Relaxed structures from a DFT study of TaN (P-62m); ε-phase structure, in shear on (01-10) along [2-1-10]

They can include metastable forms, forms that only their symmetry keeps from distorting, and reference structures, such as a clean host or a free molecule. Many lattices were held, and may come from another functional.

The crystal (TaN), relaxed in r2SCAN with its shear strain held at 1.4% and its other strains free:
{"group": "Pm", "cell": {"a": 5.17, "b": 2.909, "c": 5.201, "beta": 119.39}, "sites": [["N", "1a", 0.3918, 0, 0.3921], ["N", "1a", 0.6069, 0, 0.9997], ["N", "1a", 0.9994, 0, 0.6073], ["Ta", "1a", 0.0011, 0, 0.0006], ["Ta", "1b", 0.3337, 0.5, 0.6673], ["Ta", "1b", 0.667, 0.5, 0.3331]]}

The crystal (TaN), relaxed in r2SCAN with its shear strain held at 3.5% and its other strains free:
{"group": "Pm", "cell": {"a": 5.125, "b": 2.909, "c": 5.201, "beta": 118.47}, "sites": [["N", "1a", 0.391, 0, 0.3916], ["N", "1a", 0.6059, 0, 0.9991], ["N", "1a", 0.9985, 0, 0.607], ["Ta", "1a", 0.0028, 0, 0.0014], ["Ta", "1b", 0.3341, 0.5, 0.6681], ["Ta", "1b", 0.6677, 0.5, 0.3328]]}

The crystal (TaN), relaxed in r2SCAN with its shear strain held at 7% and its other strains free:
{"group": "Pm", "cell": {"a": 5.053, "b": 2.91, "c": 5.202, "beta": 116.9}, "sites": [["N", "1a", 0.3897, 0, 0.3908], ["N", "1a", 0.604, 0, 0.998], ["N", "1a", 0.9969, 0, 0.6068], ["Ta", "1a", 0.0056, 0, 0.0028], ["Ta", "1b", 0.3349, 0.5, 0.6694], ["Ta", "1b", 0.6689, 0.5, 0.3322]]}

The crystal (TaN), relaxed in r2SCAN with its shear strain held at 10.5% and its other strains free:
{"group": "Pm", "cell": {"a": 4.987, "b": 2.91, "c": 5.202, "beta": 115.26}, "sites": [["N", "1a", 0.3889, 0, 0.3901], ["N", "1a", 0.6019, 0, 0.9964], ["N", "1a", 0.9953, 0, 0.607], ["Ta", "1a", 0.0084, 0, 0.0042], ["Ta", "1b", 0.3353, 0.5, 0.6706], ["Ta", "1b", 0.6702, 0.5, 0.3317]]}

The crystal (TaN), relaxed in r2SCAN with its shear strain held at 14% and its other strains free:
{"group": "Pm", "cell": {"a": 4.924, "b": 2.911, "c": 5.206, "beta": 113.61}, "sites": [["N", "1a", 0.3883, 0, 0.3897], ["N", "1a", 0.5997, 0, 0.9944], ["N", "1a", 0.9935, 0, 0.6075], ["Ta", "1a", 0.0112, 0, 0.0056], ["Ta", "1b", 0.3356, 0.5, 0.6718], ["Ta", "1b", 0.6716, 0.5, 0.331]]}

The crystal (TaN), relaxed in r2SCAN with its shear strain held at 17.5% and its other strains free:
{"group": "Pm", "cell": {"a": 4.864, "b": 2.914, "c": 5.213, "beta": 111.95}, "sites": [["N", "1a", 0.3882, 0, 0.3896], ["N", "1a", 0.5974, 0, 0.992], ["N", "1a", 0.9917, 0, 0.6085], ["Ta", "1a", 0.0141, 0, 0.007], ["Ta", "1b", 0.3357, 0.5, 0.6726], ["Ta", "1b", 0.673, 0.5, 0.3302]]}

The crystal (TaN), relaxed in r2SCAN with its shear strain held at 21% and its other strains free:
{"group": "Pm", "cell": {"a": 4.808, "b": 2.917, "c": 5.222, "beta": 110.26}, "sites": [["N", "1a", 0.3883, 0, 0.3897], ["N", "1a", 0.5948, 0, 0.9893], ["N", "1a", 0.9897, 0, 0.61], ["Ta", "1a", 0.0171, 0, 0.0084], ["Ta", "1b", 0.3356, 0.5, 0.6733], ["Ta", "1b", 0.6745, 0.5, 0.3293]]}

The crystal (TaN), relaxed in r2SCAN with its shear strain held at 24.5% and its other strains free:
{"group": "Pm", "cell": {"a": 4.753, "b": 2.92, "c": 5.238, "beta": 108.59}, "sites": [["N", "1a", 0.3889, 0, 0.3902], ["N", "1a", 0.5917, 0, 0.9858], ["N", "1a", 0.9877, 0, 0.6125], ["Ta", "1a", 0.0204, 0, 0.0104], ["Ta", "1b", 0.3352, 0.5, 0.6731], ["Ta", "1b", 0.6761, 0.5, 0.328]]}

The crystal (TaN), relaxed in r2SCAN with its shear strain held at 28% and its other strains free:
{"group": "Pm", "cell": {"a": 4.668, "b": 2.924, "c": 5.291, "beta": 107.25}, "sites": [["N", "1a", 0.3901, 0, 0.3912], ["N", "1a", 0.5844, 0, 0.9783], ["N", "1a", 0.9847, 0, 0.6205], ["Ta", "1a", 0.0329, 0, 0.0194], ["Ta", "1b", 0.3309, 0.5, 0.6691], ["Ta", "1b", 0.677, 0.5, 0.3216]]}

The crystal (TaN), relaxed in r2SCAN with its shear strain held at 25.62% and its other strains free:
{"group": "Pm", "cell": {"a": 4.729, "b": 2.922, "c": 5.252, "beta": 108.14}, "sites": [["N", "1a", 0.3891, 0, 0.3903], ["N", "1a", 0.59, 0, 0.984], ["N", "1a", 0.987, 0, 0.6145], ["Ta", "1a", 0.0234, 0, 0.0125], ["Ta", "1b", 0.3341, 0.5, 0.6722], ["Ta", "1b", 0.6764, 0.5, 0.3265]]}

The crystal (TaN), relaxed in PBEsol with its shear strain held at 1.4% and its other strains free:
{"group": "Pm", "cell": {"a": 5.151, "b": 2.896, "c": 5.182, "beta": 119.39}, "sites": [["N", "1a", 0.3927, 0, 0.393], ["N", "1a", 0.606, 0, 0.9996], ["N", "1a", 0.9993, 0, 0.6064], ["Ta", "1a", 0.0012, 0, 0.0006], ["Ta", "1b", 0.3337, 0.5, 0.6673], ["Ta", "1b", 0.6671, 0.5, 0.3331]]}

The crystal (TaN), relaxed in PBEsol with its shear strain held at 3.5% and its other strains free:
{"group": "Pm", "cell": {"a": 5.105, "b": 2.896, "c": 5.182, "beta": 118.47}, "sites": [["N", "1a", 0.3918, 0, 0.3925], ["N", "1a", 0.6049, 0, 0.999], ["N", "1a", 0.9983, 0, 0.6061], ["Ta", "1a", 0.0029, 0, 0.0015], ["Ta", "1b", 0.3342, 0.5, 0.6682], ["Ta", "1b", 0.6678, 0.5, 0.3327]]}

The crystal (TaN), relaxed in PBEsol with its shear strain held at 7% and its other strains free:
{"group": "Pm", "cell": {"a": 5.034, "b": 2.896, "c": 5.184, "beta": 116.9}, "sites": [["N", "1a", 0.3905, 0, 0.3917], ["N", "1a", 0.603, 0, 0.9978], ["N", "1a", 0.9966, 0, 0.6058], ["Ta", "1a", 0.0059, 0, 0.003], ["Ta", "1b", 0.3349, 0.5, 0.6698], ["Ta", "1b", 0.6691, 0.5, 0.3319]]}

The crystal (TaN), relaxed in PBEsol with its shear strain held at 10.5% and its other strains free:
{"group": "Pm", "cell": {"a": 4.966, "b": 2.897, "c": 5.185, "beta": 115.29}, "sites": [["N", "1a", 0.3896, 0, 0.391], ["N", "1a", 0.6008, 0, 0.9962], ["N", "1a", 0.9948, 0, 0.6059], ["Ta", "1a", 0.0089, 0, 0.0045], ["Ta", "1b", 0.3354, 0.5, 0.6712], ["Ta", "1b", 0.6705, 0.5, 0.3312]]}

The crystal (TaN), relaxed in PBEsol with its shear strain held at 14% and its other strains free:
{"group": "Pm", "cell": {"a": 4.902, "b": 2.897, "c": 5.192, "beta": 113.66}, "sites": [["N", "1a", 0.3889, 0, 0.3906], ["N", "1a", 0.5984, 0, 0.9942], ["N", "1a", 0.9929, 0, 0.6065], ["Ta", "1a", 0.012, 0, 0.0059], ["Ta", "1b", 0.3358, 0.5, 0.6725], ["Ta", "1b", 0.6721, 0.5, 0.3303]]}

The crystal (TaN), relaxed in PBEsol with its shear strain held at 17.5% and its other strains free:
{"group": "Pm", "cell": {"a": 4.84, "b": 2.898, "c": 5.201, "beta": 112.03}, "sites": [["N", "1a", 0.3886, 0, 0.3905], ["N", "1a", 0.5958, 0, 0.9918], ["N", "1a", 0.9907, 0, 0.6076], ["Ta", "1a", 0.0152, 0, 0.0075], ["Ta", "1b", 0.336, 0.5, 0.6733], ["Ta", "1b", 0.6737, 0.5, 0.3293]]}

The crystal (TaN), relaxed in PBEsol with its shear strain held at 21% and its other strains free:
{"group": "Pm", "cell": {"a": 4.781, "b": 2.899, "c": 5.214, "beta": 110.38}, "sites": [["N", "1a", 0.3884, 0, 0.3906], ["N", "1a", 0.5928, 0, 0.9889], ["N", "1a", 0.9885, 0, 0.6091], ["Ta", "1a", 0.0187, 0, 0.0093], ["Ta", "1b", 0.336, 0.5, 0.6739], ["Ta", "1b", 0.6756, 0.5, 0.3282]]}

The crystal (TaN), relaxed in PBEsol with its shear strain held at 28% and its other strains free:
{"group": "Pm", "cell": {"a": 4.61, "b": 2.902, "c": 5.318, "beta": 107.71}, "sites": [["N", "1a", 0.3913, 0, 0.394], ["N", "1a", 0.5778, 0, 0.9777], ["N", "1a", 0.9804, 0, 0.6208], ["Ta", "1a", 0.0433, 0, 0.0246], ["Ta", "1b", 0.3291, 0.5, 0.6672], ["Ta", "1b", 0.6781, 0.5, 0.3157]]}

The crystal (TaN), relaxed in PBEsol with its shear strain held at 26.25% and its other strains free:
{"group": "Pm", "cell": {"a": 4.668, "b": 2.903, "c": 5.27, "beta": 108.19}, "sites": [["N", "1a", 0.3892, 0, 0.3914], ["N", "1a", 0.5847, 0, 0.9821], ["N", "1a", 0.9841, 0, 0.6155], ["Ta", "1a", 0.0301, 0, 0.0164], ["Ta", "1b", 0.3336, 0.5, 0.6715], ["Ta", "1b", 0.6782, 0.5, 0.3232]]}

The crystal (TaN), relaxed in PBEsol with its shear strain held at 24.5% and its other strains free:
{"group": "Pm", "cell": {"a": 4.711, "b": 2.902, "c": 5.244, "beta": 108.86}, "sites": [["N", "1a", 0.3888, 0, 0.391], ["N", "1a", 0.5882, 0, 0.9849], ["N", "1a", 0.9858, 0, 0.6127], ["Ta", "1a", 0.0249, 0, 0.0131], ["Ta", "1b", 0.3348, 0.5, 0.6728], ["Ta", "1b", 0.6774, 0.5, 0.3256]]}

The crystal (TaN), relaxed in RPBE with its shear strain held at 1.4% and its other strains free:
{"group": "Pm", "cell": {"a": 5.221, "b": 2.936, "c": 5.253, "beta": 119.39}, "sites": [["N", "1a", 0.3915, 0, 0.3918], ["N", "1a", 0.6073, 0, 0.9997], ["N", "1a", 0.9994, 0, 0.6077], ["Ta", "1a", 0.0011, 0, 0.0006], ["Ta", "1b", 0.3337, 0.5, 0.6673], ["Ta", "1b", 0.667, 0.5, 0.3331]]}

The crystal (TaN), relaxed in RPBE with its shear strain held at 3.5% and its other strains free:
{"group": "Pm", "cell": {"a": 5.175, "b": 2.936, "c": 5.253, "beta": 118.47}, "sites": [["N", "1a", 0.3907, 0, 0.3913], ["N", "1a", 0.6063, 0, 0.9991], ["N", "1a", 0.9985, 0, 0.6074], ["Ta", "1a", 0.0028, 0, 0.0014], ["Ta", "1b", 0.3341, 0.5, 0.6681], ["Ta", "1b", 0.6677, 0.5, 0.3327]]}

The crystal (TaN), relaxed in RPBE with its shear strain held at 7% and its other strains free:
{"group": "Pm", "cell": {"a": 5.103, "b": 2.937, "c": 5.254, "beta": 116.9}, "sites": [["N", "1a", 0.3895, 0, 0.3907], ["N", "1a", 0.6045, 0, 0.9979], ["N", "1a", 0.9969, 0, 0.6071], ["Ta", "1a", 0.0056, 0, 0.0028], ["Ta", "1b", 0.3347, 0.5, 0.6695], ["Ta", "1b", 0.6688, 0.5, 0.332]]}

The crystal (TaN), relaxed in RPBE with its shear strain held at 10.5% and its other strains free:
{"group": "Pm", "cell": {"a": 5.036, "b": 2.937, "c": 5.255, "beta": 115.27}, "sites": [["N", "1a", 0.3887, 0, 0.39], ["N", "1a", 0.6024, 0, 0.9963], ["N", "1a", 0.9952, 0, 0.6074], ["Ta", "1a", 0.0084, 0, 0.0042], ["Ta", "1b", 0.3351, 0.5, 0.6707], ["Ta", "1b", 0.6702, 0.5, 0.3314]]}

The crystal (TaN), relaxed in RPBE with its shear strain held at 14% and its other strains free:
{"group": "Pm", "cell": {"a": 4.972, "b": 2.938, "c": 5.261, "beta": 113.64}, "sites": [["N", "1a", 0.3883, 0, 0.3897], ["N", "1a", 0.6003, 0, 0.9944], ["N", "1a", 0.9934, 0, 0.608], ["Ta", "1a", 0.0113, 0, 0.0056], ["Ta", "1b", 0.3353, 0.5, 0.6719], ["Ta", "1b", 0.6715, 0.5, 0.3305]]}

The crystal (TaN), relaxed in RPBE with its shear strain held at 17.5% and its other strains free:
{"group": "Pm", "cell": {"a": 4.914, "b": 2.94, "c": 5.266, "beta": 111.95}, "sites": [["N", "1a", 0.3881, 0, 0.3895], ["N", "1a", 0.5978, 0, 0.9919], ["N", "1a", 0.9915, 0, 0.6091], ["Ta", "1a", 0.0142, 0, 0.0072], ["Ta", "1b", 0.3352, 0.5, 0.6727], ["Ta", "1b", 0.6731, 0.5, 0.3297]]}

The crystal (TaN), relaxed in RPBE with its shear strain held at 21% and its other strains free:
{"group": "Pm", "cell": {"a": 4.854, "b": 2.942, "c": 5.283, "beta": 110.33}, "sites": [["N", "1a", 0.3885, 0, 0.3901], ["N", "1a", 0.5953, 0, 0.989], ["N", "1a", 0.9894, 0, 0.6108], ["Ta", "1a", 0.0173, 0, 0.0087], ["Ta", "1b", 0.3351, 0.5, 0.673], ["Ta", "1b", 0.6744, 0.5, 0.3283]]}

The crystal (TaN), relaxed in RPBE with its shear strain held at 28% and its other strains free:
{"group": "Pm", "cell": {"a": 4.707, "b": 2.948, "c": 5.368, "beta": 107.44}, "sites": [["N", "1a", 0.3926, 0, 0.3941], ["N", "1a", 0.5837, 0, 0.9771], ["N", "1a", 0.9831, 0, 0.6253], ["Ta", "1a", 0.0422, 0, 0.0266], ["Ta", "1b", 0.3245, 0.5, 0.6647], ["Ta", "1b", 0.6739, 0.5, 0.3122]]}

The crystal (TaN), relaxed in RPBE with its shear strain held at 26.25% and its other strains free:
{"group": "Pm", "cell": {"a": 4.754, "b": 2.947, "c": 5.328, "beta": 108.01}, "sites": [["N", "1a", 0.3896, 0, 0.3911], ["N", "1a", 0.5887, 0, 0.9816], ["N", "1a", 0.9859, 0, 0.618], ["Ta", "1a", 0.028, 0, 0.0162], ["Ta", "1b", 0.3316, 0.5, 0.6702], ["Ta", "1b", 0.6762, 0.5, 0.3228]]}

The crystal (TaN), relaxed in RPBE with its shear strain held at 24.5% and its other strains free:
{"group": "Pm", "cell": {"a": 4.792, "b": 2.946, "c": 5.305, "beta": 108.72}, "sites": [["N", "1a", 0.389, 0, 0.3905], ["N", "1a", 0.5918, 0, 0.9848], ["N", "1a", 0.9872, 0, 0.6147], ["Ta", "1a", 0.023, 0, 0.0126], ["Ta", "1b", 0.3333, 0.5, 0.6718], ["Ta", "1b", 0.6758, 0.5, 0.3257]]}

The crystal (TaN), relaxed in RPBE with its shear strain held at 27.12% and its other strains free:
{"group": "Pm", "cell": {"a": 4.735, "b": 2.948, "c": 5.343, "beta": 107.68}, "sites": [["N", "1a", 0.391, 0, 0.3925], ["N", "1a", 0.5873, 0, 0.9795], ["N", "1a", 0.9844, 0, 0.621], ["Ta", "1a", 0.0336, 0, 0.0207], ["Ta", "1b", 0.3284, 0.5, 0.6679], ["Ta", "1b", 0.6753, 0.5, 0.3184]]}

The crystal (TaN), relaxed in RPBE with its shear strain held at 25.42% and its other strains free:
{"group": "Pm", "cell": {"a": 4.774, "b": 2.947, "c": 5.315, "beta": 108.32}, "sites": [["N", "1a", 0.3894, 0, 0.3908], ["N", "1a", 0.5906, 0, 0.9835], ["N", "1a", 0.9865, 0, 0.6161], ["Ta", "1a", 0.025, 0, 0.014], ["Ta", "1b", 0.3326, 0.5, 0.6712], ["Ta", "1b", 0.676, 0.5, 0.3245]]}
